Q: What does r2SCAN give for Cu5Zn6 (Immm)?
A: The lattice constant a is 4.014 Å, the lattice constant b is 6.011 Å, the lattice constant c is 11.88 Å, the density is 8.226 g/cm³, the mean distance to the nearest neighbour is 2.490 Å and the shortest distance between two atoms is 2.451 Å.

Q: What does PBEsol give for substitutional palladium on the tantalum site in cubic Co2 Ta1 (Fd3̄m) (sublattice concentration 1/8)?
A: The lattice constant a is 6.629 Å, the mean distance from the doped site to its 16 nearest neighbours is 2.768 Å and the change in volume per atom is -0.673 %.

Task: estimate the HSE06 result for trigonal Ni1 Pt2 Si3 Ti3 (P3m1).
Answer: lattice constant a 4.066 Å and lattice constant c 9.963 Å

Task: estimate the PBEsol result for tetragonal Ga4 Mn5 V1 (P4/mmm).
Answer: lattice constant a 2.829 Å, lattice constant c 15.43 Å, density 8.133 g/cm³, mean distance to the nearest neighbour 2.511 Å and shortest distance between two atoms 2.421 Å

Q: What does r2SCAN give for substitutional copper on the iridium site in cubic Bi1 Ir1 Ti6 (Pm3̄) (sublattice concentration 1/4)?
A: The lattice constant a is 5.137 Å, the mean distance from the doped site to its 12 nearest neighbours is 2.882 Å and the change in volume per atom is 0.200 %.

Q: What does PBEsol give for substitutional iron on the manganese site (12-fold site) in tetragonal Ge1 Mn2 (I4/mmm) (doped with 5% iron)?
A: The lattice constant a is 3.519 Å, the lattice constant c is 12.32 Å, the mean distance from the doped site to its 12 nearest neighbours is 2.545 Å and the change in volume per atom is 0.412 %.

Task: estimate the r2SCAN result for Ag substituting for Pt in Zr2Pt2AlBi (Fdd2) (1 in 8).
Answer: lattice constant a 9.023 Å, lattice constant b 9.028 Å, lattice constant c 12.73 Å, mean distance from the doped site to its 8 nearest neighbours 2.798 Å and change in volume per atom 0.749 %

Task: estimate the r2SCAN result for hexagonal Cu1 In3 La3 Pd2 (P6̄2m).
Answer: lattice constant a 7.724 Å, lattice constant c 4.166 Å, density 8.005 g/cm³, mean distance to the nearest neighbour 2.944 Å and shortest distance between two atoms 2.780 Å